Simulation summary

* InGaZnO4 in a low-density amorphous state at 5.53 g/cm³, Ga atom (bonded to 4 O; 3.87 Å from the defect) at an O vacancy (charge +2; the missing O was bonded to 3 Ga and 1 Zn; nearest metals Ga at 2.1 Å, Zn at 2.3 Å, Ga at 2.4 Å, Ga at 2.4 Å and Ga at 3.1 Å): HSE06 on r2SCAN geometries (remark: such values missed their lab check; a learned potential made the glass) ⁷¹Ga NMR quadrupolar coupling parameter C_Q 22.3 MHz
* amorphous Ga2O3, Ga atom (bonded to 5 O at 1.83 to 2.26 Å), defect-free, quenched sample 4: HSE06 on r2SCAN geometries (remark: such values missed their lab check; a learned potential made the glass) ⁷¹Ga NMR quadrupolar coupling parameter C_Q -18.2 MHz